{"compound": "orthorhombic Ag₂CdSe₄Sn", "space_group": "Aem2, #39", "method": "PET-OMat-S (machine-learned potential)", "transverse sound velocity vt of the polycrystalline aggregate [km s⁻¹]": 1.478, "Debye characteristic temperature from elastic data [K]": 160.8}
{"compound": "orthorhombic CaFeP₂Rh", "space_group": "F222, #22", "system": "chemically ordered, F222", "method": "PET-OMat-S (machine-learned potential)", "transverse sound velocity vt of the polycrystalline aggregate [km s⁻¹]": 3.225, "Debye characteristic temperature from elastic data [K]": 424.9}
{"compound": "tetragonal GaIn₂PtZr₄", "space_group": "I4mm, #107", "method": "DFT-PBEsol", "transverse sound velocity vt of the polycrystalline aggregate [km s⁻¹]": 2.397, "Debye characteristic temperature from elastic data [K]": 295.8}
{"compound": "orthorhombic Au₂Ta", "space_group": "Immm, #71", "method": "DFT (r2SCAN)", "transverse sound velocity vt of the polycrystalline aggregate [km s⁻¹]": 1.875, "Debye characteristic temperature from elastic data [K]": 243.7}
{"compound": "TiNbSb", "space_group": "P4/nmm", "method": "vdW-DF-cx", "transverse sound velocity vt of the polycrystalline aggregate [km s⁻¹]": 3.213, "Debye characteristic temperature from elastic data [K]": 402.2}
{"compound": "orthorhombic HgLi₂S₂Se₂Si", "space_group": "Ama2, #40", "method": "PET-OMat-S (machine-learned potential)", "transverse sound velocity vt of the polycrystalline aggregate [km s⁻¹]": 1.956, "Debye characteristic temperature from elastic data [K]": 227.8}
{"compound": "Cs3Au2I", "space_group": "C2/m", "system": "C2/m order", "method": "PET-MAD-S 1.6 (machine-learned potential)", "transverse sound velocity vt of the polycrystalline aggregate [km s⁻¹]": 1.002, "Debye characteristic temperature from elastic data [K]": 89.73}
{"compound": "hexagonal AlFe₃U₂", "space_group": "P6₃/mmc, #194", "method": "DFT-PBEsol", "remark": "doubtful", "transverse sound velocity vt of the polycrystalline aggregate [km s⁻¹]": 1.266, "Debye characteristic temperature from elastic data [K]": 177.2}
{"compound": "tetragonal CrFe₅Si₂", "space_group": "I4/mmm, #139", "system": "using the CrFe₅Al₂ cell parameters", "method": "DFT-PBEsol", "remark": "doubtful", "transverse sound velocity vt of the polycrystalline aggregate [km s⁻¹]": 3.676, "Debye characteristic temperature from elastic data [K]": 549.0}
{"compound": "tetragonal Co₃FeTi₄", "space_group": "I4/mmm, #139", "system": "I4/mmm chemical order, 50% hetero-pairs", "method": "EAM (force field)", "transverse sound velocity vt of the polycrystalline aggregate [km s⁻¹]": 2.441, "Debye characteristic temperature from elastic data [K]": 338.9}
{"compound": "trigonal Fe₂Mn₃Pt", "space_group": "P3m1, #156", "method": "DFT-PBEsol", "remark": "not the ground state; doubtful", "transverse sound velocity vt of the polycrystalline aggregate [km s⁻¹]": 3.495, "Debye characteristic temperature from elastic data [K]": 513.3}
{"compound": "monoclinic BiSb₃Y₄", "space_group": "P2/c, #13", "method": "PET-OMat-S (machine-learned potential)", "transverse sound velocity vt of the polycrystalline aggregate [km s⁻¹]": 2.163, "Debye characteristic temperature from elastic data [K]": 229.8}
{"compound": "rhombohedral Al₃Ga₂InP₆", "space_group": "R3, #146", "method": "DFT-PBEsol", "transverse sound velocity vt of the polycrystalline aggregate [km s⁻¹]": 3.590, "Debye characteristic temperature from elastic data [K]": 430.8}
{"compound": "monoclinic CdClSbTe₂", "space_group": "C2/m, #12", "method": "DFT (r2SCAN)", "transverse sound velocity vt of the polycrystalline aggregate [km s⁻¹]": 1.516, "Debye characteristic temperature from elastic data [K]": 158.4}
{"compound": "rhombohedral Mg₃STe₃Zn", "space_group": "R3m, #160", "method": "DFT-PBEsol", "transverse sound velocity vt of the polycrystalline aggregate [km s⁻¹]": 1.979, "Debye characteristic temperature from elastic data [K]": 215.1}
{"compound": "tetragonal Ag₂Al₃Co", "space_group": "P4/mmm, #123", "method": "DFT-PBEsol", "transverse sound velocity vt of the polycrystalline aggregate [km s⁻¹]": 2.743, "Debye characteristic temperature from elastic data [K]": 376.5}
{"compound": "orthorhombic Mg₃S₂SeTeZn", "space_group": "Fmm2, #42", "method": "PET-OMat-S (machine-learned potential)", "transverse sound velocity vt of the polycrystalline aggregate [km s⁻¹]": 2.388, "Debye characteristic temperature from elastic data [K]": 270.1}
{"compound": "triclinic Hg₂MgS₆Zn₃", "space_group": "P1, #1", "method": "DFT (r2SCAN)", "transverse sound velocity vt of the polycrystalline aggregate [km s⁻¹]": 2.188, "Debye characteristic temperature from elastic data [K]": 260.9}
{"compound": "trigonal Br₆CaRbSb", "space_group": "P3̄1m, #162", "method": "PET-OMat-S (machine-learned potential)", "transverse sound velocity vt of the polycrystalline aggregate [km s⁻¹]": 1.153, "Debye characteristic temperature from elastic data [K]": 112.8}
{"compound": "Fe3Pt12Cu", "space_group": "P4/mmm", "method": "DFT (r2SCAN)", "remark": "not the ground state", "transverse sound velocity vt of the polycrystalline aggregate [km s⁻¹]": 2.205, "Debye characteristic temperature from elastic data [K]": 301.5}
{"compound": "tetragonal CrFe₅Ga₂", "space_group": "I4/mmm, #139", "method": "DFT-PBEsol", "transverse sound velocity vt of the polycrystalline aggregate [km s⁻¹]": 3.269, "Debye characteristic temperature from elastic data [K]": 488.6}
{"compound": "tetragonal IrMnNiTi", "space_group": "P4₂/mmc, #131", "method": "DFT (r2SCAN)", "transverse sound velocity vt of the polycrystalline aggregate [km s⁻¹]": 2.833, "Debye characteristic temperature from elastic data [K]": 395.8}
{"compound": "NaHSe", "space_group": "P4/nmm", "method": "BEEF-vdW", "remark": "doubtful: it relaxed to a cell whose proportions differ from the given one's by over 8%", "transverse sound velocity vt of the polycrystalline aggregate [km s⁻¹]": 1.485, "Debye characteristic temperature from elastic data [K]": 166.7}
{"compound": "triclinic Ga₂InN₅Sc₂", "space_group": "P1̄, #2", "system": "P1̄ chemical order, 56% hetero-pairs", "method": "PET-OMAD-S (machine-learned potential)", "transverse sound velocity vt of the polycrystalline aggregate [km s⁻¹]": 4.255, "Debye characteristic temperature from elastic data [K]": 635.6}